First-principles data

| Compound | Space group | Case | Functional | Remark | Result |
|---|---|---|---|---|---|
| In2STe2 | Imm2 | (100) surface, 6.5 Å film | r2SCAN+D4 | - | VBM depth below vacuum 5.7 eV |
| Zr4RhGe | I422 | (100) surface, 9.8 Å film | HISS+SOC | doubtful: it includes the strain energy of another functional's geometry | surface energy 2.1 J/m^2 |
| YSc4AlN6 | Cm | - | HSE06 | - | computed widest DOS gap near the Fermi level EF 1.229 eV; computed E_gap (HOMO-LUMO) 1.229 eV |
| AgAl6 | I4/mmm | (001) surface, 13.7 Å film | TASK | - | DOS within ~0.2 eV of EF 0.321 states/eV per atom |
| CuBa2O3 | Immm, orthorhombic | - | PBEsol+DMFT | - | largest persistent d-electron local moment in the paramagnet 0.050 Bohr magnetons; highest instantaneous on-site magnetic moment of the d electrons 0.689 Bohr magnetons |
| TiSr3O5 | I4/mcm, tetragonal | Na-on-Sr substitution (10-fold site), 1 of 12 replaced | PBEsol | - | M_tot per cell 1 Bohr magnetons; maximum spin magnetic moment on a single atom 0.231 Bohr magnetons |
| GaAu2Mg3Ca2 | Cm, monoclinic | (010) surface plane, 10.9 Å thick film | r2SCAN | doubtful | DOS within ~0.2 eV of EF 0.529 states/eV per atom |
| AgScTe2 | P2/m, monoclinic | - | M06-2X | - | computed widest DOS gap near the Fermi level EF 3.191 eV; computed E_gap (HOMO-LUMO) 3.191 eV |
| Nb4Sr3O12 | Im-3, cubic | neutral Sr-on-Nb antisite defect, supercell size: 38 atoms, reference: pure elements | OFR2 | doubtful: it includes the strain energy of another functional's geometry | formation energy E_f 1.3 eV |
| AuMgCa2 | P4/mmm, tetragonal | - | SG4 | doubtful | DOS within ~0.2 eV of EF 0.719 states/eV per atom |
| Ir2Hf2La | I4/mmm, tetragonal | (100) surface plane, 6.7 Å thick film | r2SCAN | - | avg. NN distance rNN 2.724 Å; extent of the slab's atomic coordinates along the surface normal 4.461 Å; shortest interatomic distance 2.523 Å |
| W6PCl17 | Imm2, orthorhombic | neutral interstitial F, 24 atoms/cell | HSE06 | doubtful: the cells may be in different spin or electronic states, so their differences needn't come from the stated change | computed widest DOS gap near the Fermi level EF 0.968 eV; computed E_gap (HOMO-LUMO) 0.968 eV |
| Ti2InN | R-3m | (11-20) surface, 9.2 Å film | LDA | - | electron work function 3.5 eV |
| Ti4Zr | I4/m, tetragonal | (001) surface plane, 8.3 Å thick film | optB88-vdW | - | electron work function 3.4 eV |
| AlInS2 | I4/mcm, tetragonal | neutral native Al interstitial, 32 atoms/cell | r2SCAN+SOC | - | DOS within ~0.4 eV of EF 0.104 states/eV per atom |
| Ca4SrBaP4 | C2/m, monoclinic | - | LDA | - | mixing energy relative to BaCa2P2 and SrCa2P2 in the P-3m1 structure 6.381 meV/atom |